First-principles data

Calculations on V_Cr[0] in tetragonal FrK2CrO4 (No. 121) (32 atoms/cell) with PBEsol yield a density of states within about 0.4 eV of the Fermi energy of 0.492 states/eV per atom, a spin polarization around the Fermi energy of 21.05 %, a total spin magnetic moment of the cell of 1.975 Bohr magnetons and a maximum spin magnetic moment on a single atom of 0.332 Bohr magnetons.
With HSE06, we obtain for Ni_Pd in tetragonal Sc2RhPd (No. 123) (sublattice concentration 1/8) a density of states within about 0.4 eV of the Fermi energy of 0.428 states/eV per atom.
Calculations on La3SnO3 (P-1) with PBEsol (remark: doubtful) yield a density of states within about 0.4 eV of the Fermi energy of 0.232 states/eV per atom.
With r2SCAN, we obtain for Te_Ni (site 2 of 2) in T′-La4Ni3O8 (sublattice concentration 1/6) a density of states within about 0.4 eV of the Fermi energy of 0.123 states/eV per atom, a spin polarization around the Fermi energy of -9.83 %, a total spin magnetic moment of the cell of 4.021 Bohr magnetons and a maximum spin magnetic moment on a single atom of 0.870 Bohr magnetons.
With r2SCAN, we obtain for orthorhombic Ta2Ti3WMo10 (No. 47) a density of states within about 0.4 eV of the Fermi energy of 0.813 states/eV per atom and a ΔE_mix vs. P42/mmc TaW2Mo5 and P42/mmc TaTi2Mo5 of -26.63 meV/atom.
With LDA, we obtain for hexagonal Mn3Cu4Ge2 (No. 189) a density of states within about 0.4 eV of the Fermi energy of 0.649 states/eV per atom, a spin polarization around the Fermi energy of -35.91 % and a maximum spin magnetic moment on a single atom of 2.884 Bohr magnetons.
With r2SCAN, we obtain for O substituting for C in Zr3CN2 (P-6m2) (1 in 6) a density of states within about 0.4 eV of the Fermi energy of 0.261 states/eV per atom.
Calculations on orthorhombic ordered Hf0.5Ti0.5TaSi (No. 26) with r2SCAN+SOC yield a density of states within about 0.4 eV of the Fermi energy of 0.530 states/eV per atom and a ΔE_mix vs. P4/mbm TaTiSi and P4/mbm HfTaSi of 3.080 meV/atom.
With r2SCAN, we obtain for a neutral Mo vacancy (next to 2 S and 4 Se) in NbMo3S3Se5 (Cm) (24-atom cell) a density of states within about 0.4 eV of the Fermi energy of 0.452 states/eV per atom.
With LDA (VWN), we obtain for Co4Pt5Zn (P4/mmm) a density of states within about 0.4 eV of the Fermi energy of 1.095 states/eV per atom, a spin polarization around the Fermi energy of -51.16 % and a maximum spin magnetic moment on a single atom of 1.845 Bohr magnetons.
With HISS, we obtain for monoclinic Sc4NS (No. 12) a density of states within about 0.4 eV of the Fermi energy of 0.423 states/eV per atom.
Calculations on Cd_Mg (20-fold site) in monoclinic MgNi3 (No. 12) (sublattice concentration 1/9) with r2SCAN yield a density of states within about 0.4 eV of the Fermi energy of 0.938 states/eV per atom, a spin polarization around the Fermi energy of -49.60 %, a total spin magnetic moment of the cell of 12.13 Bohr magnetons and a maximum spin magnetic moment on a single atom of 0.537 Bohr magnetons.
With HSE12s+SOC, we obtain for Sc_Zr (next to 2 Ni and 10 Si) in orthorhombic Zr2NiSi3 (No. 69) (sublattice concentration 1/8) a density of states within about 0.4 eV of the Fermi energy of 0.244 states/eV per atom.
With HSE06, we obtain for V_As[0] (site 1 of 2) in monoclinic In3N2As (No. 8) (36 atoms/cell) a density of states within about 0.4 eV of the Fermi energy of 0.086 states/eV per atom.
Calculations on Sr_Ba (site 2 of 2) in trigonal Ba3Fe2AlO9 (No. 164) (sublattice concentration 1/9) with r2SCAN yield a density of states within about 0.4 eV of the Fermi energy of 0.213 states/eV per atom, a spin polarization around the Fermi energy of 24.21 %, a total spin magnetic moment of the cell of 21.01 Bohr magnetons and a maximum spin magnetic moment on a single atom of 3.734 Bohr magnetons.
With r2SCAN+SOC, we obtain for a neutral Sc-on-Zr antisite in Sc2ZrZn (P4/mmm) (32-atom cell) a density of states within about 0.4 eV of the Fermi energy of 0.989 states/eV per atom.
With LDA, we obtain for F_i[0] in orthorhombic Sr5Pb3F (No. 69) (36 atoms/cell) a density of states within about 0.4 eV of the Fermi energy of 0.600 states/eV per atom.
Calculations on O substituting for P in AgCu5P (P4/mmm) (1 in 4) with r2SCAN+D3(BJ)-ATM yield a density of states within about 0.4 eV of the Fermi energy of 0.329 states/eV per atom.
Calculations on O_i[0] in tetragonal V3Cr5 (No. 123) (32 atoms/cell) with HSE12s yield a density of states within about 0.4 eV of the Fermi energy of 0.471 states/eV per atom.
Calculations on Ru_Mg[0] (site 2 of 3) in tetragonal Mg3Ru (No. 139) (32 atoms/cell) with PBEsol yield a density of states within about 0.4 eV of the Fermi energy of 0.657 states/eV per atom.
Calculations on Zn_Cu[0] (14-fold site) in tetragonal TaCu3Zn2 (No. 123) (24 atoms/cell) with HISS yield a density of states within about 0.4 eV of the Fermi energy of 0.280 states/eV per atom.
With HSE06, we obtain for a neutral V vacancy (next to 1 Co and 13 V) in V8Co (I4/mmm) (27-atom cell) a density of states within about 0.4 eV of the Fermi energy of 0.800 states/eV per atom.
With SG4, we obtain for V_N[0] (site 1 of 3) in tetragonal Hf3CN2 (No. 123) (48 atoms/cell) a density of states within about 0.4 eV of the Fermi energy of 0.260 states/eV per atom.
With PBEsol, we obtain for Rh_Y[0] in tetragonal YRh2Sn (No. 123) (32 atoms/cell) a density of states within about 0.4 eV of the Fermi energy of 0.576 states/eV per atom.